According to r²SCAN, a Zn$_{\mathrm{Ga}}$ center in Ga$_2$In$_6$Sr [P4/mmm] (1 in 8) has a lattice constant a of 4.565 Å, a c-axis lattice parameter of 10.98 Å, an average nearest-neighbor distance at the doped site of 2.463 Å and a relative change in volume per atom of -0.498 %. According to r²SCAN, TaNbV2N4 [P-6m2] has a lattice constant a of 2.876 Å and a c-axis lattice parameter of 10.74 Å. At the r²SCAN level, a F$_{\mathrm{N}}$ center (next to 3 Mo and 3 V) in Mo$_2$N$_4$TiV [P$\bar{6}$m2] (1 in 16) shows a lattice constant a of 2.824 Å, a c-axis lattice parameter of 11.16 Å, a ⟨d⟩ from the doped site to its 6 NNs of 2.259 Å and a relative change in volume per atom of 1.406 %. According to r²SCAN, Sc3Rh2Ag [P4/mmm] has a lattice constant a of 3.207 Å and a c-axis lattice parameter of 10.31 Å.